r2SCAN+rVV10 with HSE06 band edges gives a vacancy on the gallium sublattice (V_Ga) in Ga₂TeSe₂ (I4₁md, tetragonal) (in the growth that favours it most) a formation energy ΔE_f with the Fermi level at the center of the bandgap of 1.39 eV.